Mn$_2$GeO$_4$ in Imma, orthorhombic was studied in r2SCAN+U, where its ΔE$_f$ equals -2.01 eV/atom.
Within r2SCAN, HfZr$_2$Ni$_2$ in P4/mbm, tetragonal is found to have an average volume per atom of 17.5 A^3/atom.
ScHf$_5$N$_5$ in C2/m, monoclinic was studied in r2SCAN, where its shear modulus G equals 143 GPa and its Young modulus equals 357 GPa.
CaHfO$_3$ in Im$\bar{3}$, cubic was studied in r2SCAN, where its ΔE$_f$ equals -3.61 eV/atom. In the lab, CaHfO3 (Pnma) shows a formation enthalpy of -3.755 eV/atom (298 K).
Rb4La4Ta7ReO28 in Cm was studied in r2SCANh, where its calculated electronic band gap E$_g$ with SOC included equals 1.30 eV, its calculated density equals 6.95 g/cm^3 and its energy relative to the most stable decomposition products equals 22 meV per atom.
Within r2SCAN+rVV10, a (110) slab of Cs$_2$MgGeTe$_4$ in I$\bar{4}$2m, tetragonal is found to have a depth of the valence band maximum below the vacuum level in semilocal DFT of 3.15 eV and an electron affinity (semilocal DFT) of 2.08 eV.
Within r2SCAN+rVV10, HfW$_2$O$_2$Se$_4$ in P$\bar{3}$m1, trigonal is found to have an average volume per atom of 18.3 A^3/atom.
Within r2SCAN, a (01$\bar{1}$1) slab of Sr$_9$Lu$_3$ScGa$_2$O$_{18}$ in P$\bar{3}$c1, trigonal is found to have a specific surface energy of 1.23 J m-2.
Within r2SCAN+rVV10, a (33$\bar{1}$) slab of K$_2$PtTe$_3$ in C2/m, monoclinic (remark: perhaps lowered by a distortion) is found to have a specific surface energy of 0.33 J m-2.
Within r2SCAN, SrRhAl4 in P4/nbm is found to have a magnetic moment of 0.00 μ_B/atom.
TaMnCo2 in Fm-3m was studied in r2SCAN, where its magnetic moment equals 1.50 μ_B/atom.
Within r2SCAN+rVV10, Ca$_3$CdSe$_3$S in Pm$\bar{3}$m, cubic is found to have a calculated density of 4.28 g/cm^3 and an E$_{coh}$ of 4.32 eV/atom.